{"compound": "Ir4CuGa3", "space_group": "Fmmm", "method": "HISS", "average DOS within approximately ±0.4 eV of the Fermi level [states/eV per atom]": 0.193}
{"compound": "Ca1 Ni1 Si3 Sr1", "space_group": "P6̄2m", "method": "SOGGA", "average DOS within approximately ±0.4 eV of the Fermi level [states/eV per atom]": 0.353}